Computed values

Within r2SCAN, Zn3Ni (space group I4/mmm) is found to have an average Bader volume of Ni of 13.0 Å^3 and an average Bader volume of Zn of 12.4 Å^3.
Co6Nb3Ta4 (space group R-3m) was studied in r2SCAN, where its average Bader volume of Ta equals 15.3 Å^3, its average Bader volume of Nb equals 14.9 Å^3 and its average Bader volume of Co equals 13.3 Å^3.
Within r2SCAN+rVV10, ScBaLiCl6 (space group P-31c) is found to have an average Bader volume of Li of 3.6 Å^3, an average Bader volume of Ba of 27.9 Å^3, an average Bader volume of Sc of 9.6 Å^3 and an average Bader volume of Cl of 33.3 Å^3.
Within r2SCAN, CaGdPd4In2 (space group P-6m2) is found to have an average Bader volume of Ca of 13.6 Å^3, an average Bader volume of Gd of 17.6 Å^3, an average Bader volume of Pd of 22.7 Å^3 and an average Bader volume of In of 21.4 Å^3.